DFT results

Calculations on BaGdCo₂O₅ (P4/mmm) with r2SCAN+U yield an average Bader charge of Ba of 1.57 e, an average Bader charge of Gd of 2.16 e, an average Bader charge of Co of 1.38 e and an average Bader charge of O of -1.30 e.
With r2SCAN meta-GGA, we obtain for Ca2Rh2In3 (C2/m) a single-crystal elastic constant C46 of 0.9 GPa.
Calculations on MnPd₇Sb₂ (I4/mmm) with r2SCAN meta-GGA yield an ε_2 at 3 eV excluding the intraband (Drude) term of 11 and an ε_2 at 5 eV excluding the intraband (Drude) term of 5.4.
Calculations on Ta3VO8 (Cm) with HSE06 hybrid DFT yield a calculated E_g of 0.00 eV.
Calculations on Li₃PaPu₂Se₆ (C2/m) with r2SCAN meta-GGA yield a Pa 6d orbital occupancy per atom of 2.4, a Pa 5f orbital occupancy per atom of 1.8, a barycentre of the filled part of the Pa 5f band referenced to the Fermi energy of -1.37 eV, a Pu 6d orbital occupancy per atom of 1.9, a Pu 5f orbital occupancy per atom of 5.5 and a barycentre of the filled part of the Pu 5f band referenced to the Fermi energy of -0.91 eV.
Calculations on BaAuScS₃ (P2₁/m) with r2SCAN meta-GGA yield a B_0 of 58 GPa.
With r2SCAN meta-GGA, we obtain for Sr₂MgRh₄Sb₃ (P4̄m2) a bare plasma frequency ω_pl of 3.22 eV, an rms Fermi velocity ⟨v_F²⟩^(1/2) of 3.68 ×10⁵ m/s, an electrical resistivity times electron MFP of 19.0 ×10⁻¹⁶ Ω m², a ħω_p,min of 2.70 eV, a maximum Drude plasma frequency of 3.45 eV and a ρλ product along the best axis of 16.8 ×10⁻¹⁶ Ω m².
With r2SCAN+rVV10, we obtain for Sr2YGeSe5 (Cmc21) an Y 4d orbital occupancy per atom of 1.8, a Ge 4s orbital occupancy per atom of 1.5, a barycentre of the filled part of the Ge 4s band referenced to the Fermi energy of -9.16 eV, a Ge 4p orbital occupancy per atom of 2.2, a Se 4p orbital occupancy per atom of 4.9 and a barycentre of the filled part of the Se 4p band referenced to the Fermi energy of -3.42 eV.